r2SCAN+rVV10 predicts that Cs3ThPu2Te6 in C2/m has a magnetic moment per atom of 0.00 μB per atom.
r2SCAN+U gives Cs2RbCoF6 in Immm a magnetic moment per atom of 0.00 μB per atom.
r2SCAN+U gives Cs$_{3}$PuO$_{4}$(OH)$_{2}$·H$_{2}$O in P2$_{1}$/c a magnetic moment per atom of 0.07 μB per atom.
r2SCAN meta-GGA gives Ti$_{3}$Ga in I4/mmm a magnetic moment per atom of 0.00 μB per atom.
r2SCAN+rVV10 gives C9H4FeN2O4 in P21/c a magnetic moment per atom of 0.00 μB per atom.
r2SCAN+U gives KFeAlF$_{6}$ in C2/c a magnetic moment per atom of 0.44 μB per atom.
r2SCAN meta-GGA predicts that CoRhAs$_{2}$ in P2$_{1}$/m has a magnetic moment per atom of 0.18 μB per atom.
r2SCAN meta-GGA gives KTl$_{2}$F$_{8}$ in C2/m a magnetic moment per atom of 0.09 μB per atom.
r2SCAN+U gives Li$_{3}$Cr$_{2}$(PO$_{4}$)$_{2}$F$_{2}$ in P-1 a magnetic moment per atom of 0.41 μB per atom.
r2SCAN meta-GGA predicts that CeEu3O6 in R-3 has a magnetic moment per atom of 1.90 μB per atom.
r2SCAN+rVV10 predicts that Tl8PaSe6 in R-3 has a magnetic moment per atom of 0.07 μB per atom.
r2SCAN meta-GGA predicts that Sc2Ti2BiSb in I4mm has a magnetic moment per atom of 0.00 μB per atom.
r2SCAN+rVV10 predicts that C10H6Cl4CuI2N2 in C2/m has a magnetic moment per atom of 0.00 μB per atom.
r2SCAN meta-GGA predicts that Sr$_{18}$La$_{2}$MgRu$_{9}$O$_{40}$ in C2/m has a magnetic moment per atom of 0.26 μB per atom.
r2SCAN+rVV10 predicts that KCu$_{2}$InCl$_{8}$ in P-1 has a magnetic moment per atom of 0.00 μB per atom.
r2SCAN meta-GGA predicts that Ir$_{2}$CoGa in P4/mmm has a magnetic moment per atom of 0.76 μB per atom.
r2SCAN+rVV10 predicts that Rb$_{3}$La$_{2}$NpS$_{6}$ in C2/m has a magnetic moment per atom of 0.00 μB per atom.
r2SCAN+rVV10 predicts that RbGeVSe$_{3}$ in P2$_{1}$/m has a magnetic moment per atom of 0.33 μB per atom.
r2SCAN+rVV10 gives C10H18Cl2CoN6 in P-1 a magnetic moment per atom of 0.00 μB per atom.
r2SCAN meta-GGA predicts that triclinic barium copper iridium oxide BaCuIrO5 in #2 has a magnetic moment per atom of 0.05 μB per atom.
r2SCAN meta-GGA predicts that YFe$_{3}$Co$_{2}$ in P6/mmm has a magnetic moment per atom of 1.80 μB per atom.
r2SCAN meta-GGA predicts that CuAuO2 in P63/mmc has a magnetic moment per atom of 0.42 μB per atom.
r2SCAN meta-GGA gives V5Fe4Zn in P4/mmm a magnetic moment per atom of 0.00 μB per atom.
r2SCAN meta-GGA gives Nb3Cr8Al in P3m1 a magnetic moment per atom of 0.01 μB per atom.
r2SCAN+U predicts that BaFe(SO$_{4}$)$_{2}$ in P-1 has a magnetic moment per atom of 0.00 μB per atom.
r2SCAN meta-GGA predicts that Ag$_{2}$CuO$_{2}$ in Immm has a magnetic moment per atom of 0.00 μB per atom.
r2SCAN meta-GGA predicts that FeRuIr$_{4}$ in Pmmm has a magnetic moment per atom of 0.45 μB per atom.
r2SCAN+rVV10 predicts that Tl$_{3}$Ca$_{2}$NpSe$_{6}$ in C2/m has a magnetic moment per atom of 0.00 μB per atom.
r2SCAN+U predicts that Sr$_{2}$YbMoO$_{6}$ in P2$_{1}$/c has a magnetic moment per atom of 0.00 μB per atom.
r2SCAN meta-GGA gives V$_{12}$AlSn$_{2}$Sb in Pmmm a magnetic moment per atom of 0.00 μB per atom.
r2SCAN+U predicts that Li$_{2}$CdFeCl$_{6}$ in P1 has a magnetic moment per atom of 0.00 μB per atom.
r2SCAN meta-GGA gives Mn$_{5}$Co$_{8}$Ga$_{3}$ in R-3m a magnetic moment per atom of 0.27 μB per atom.